Computed values

interstitial H in non-crystalline Ga-Zn oxide of metal ratio Ga:Zn = 1:2, 156-atom cell, configuration 3 | DD-PBE0 + transition-state theory with r2SCAN prefactors (remark: a learned potential made the glass; the activation energy is too high, to judge by measurements) | common logarithm of the pre-exponential diffusion constant D₀ in cm² s⁻¹, charge state +1, 100 to 400 °C -1.2
an intermediate of the gas-phase ligand exchange Mo(CH2CHCH2)Cp(CO)2 + Al(CH3)3 → Mo(CH3)Cp(CO)2 + Al(CH2CHCH2)(CH3)2, singlet, with both the old and the new bonds | PW6B95-D3(BJ)//ωB97X-D3(BJ) (remark: not checked against measurements) | enthalpy relative to the separated reactants at 298 K 55.6 kJ mol⁻¹